We ran HSE06 at r2SCAN's lattice on Sc substituting for Mg paired with the H interstitial in MgO (charge 0, C3v symmetry, local vibrational mode: the highest of 2) and found that its harmonic vibrational wavenumber is 1942 cm⁻¹.
When Be substituting for Ga paired with O substituting for As in GaAs (charge 0, C3v symmetry, local vibrational mode: the 3rd highest of 3, shared by the defect's O and Be) is calculated with r2SCAN, the harmonic vibrational wavenumber is 314 cm⁻¹, the harmonic frequency calculated in the 64-atom host supercell with one k-point is 324 cm⁻¹ and the ¹⁸O-labelled mode wavenumber in the harmonic approximation (label replacing the ¹⁶O of the defect) is 312 cm⁻¹.
We ran rev-vdW-DF2 on the band of the bend of OH bonded to two Hf (the higher in wavenumber of 2 such; one mode per cell) at the reacting site before the step O-H* + Ru(EtCp)(dmpd) → O-Ru(EtCp)* + Hdmpd (dmpd = 2,4-dimethylpentadienyl) on hydroxyl-terminated monoclinic HfO₂(1̄11) with 2.3 terminal and 2.3 bridged OH per nm² (1.3 nm² cell) (remark: such values missed their lab check in r2SCAN+rVV10) and found that its ω_harm is 1080 cm⁻¹.
We ran PBEsol on the band of the bend of OH bonded to Si (one mode per cell) at the reacting site before the step O-H* + SiMe3(NMe2) → O-SiMe3* + HNMe2 on dried non-crystalline SiO₂ with strained, surface-exposed Si and an areal density of 1.4 free OH per nm² (1.5 nm² cell) (remark: such values missed their lab check in r2SCAN+rVV10; one small patch, and a learned potential made the glass) and found that its ω_harm is 832 cm⁻¹.